Computed values

1. VPd [Pmma], -0.75% uniaxial strain along [100]: r2SCAN average volume per atom 14 Å3/atom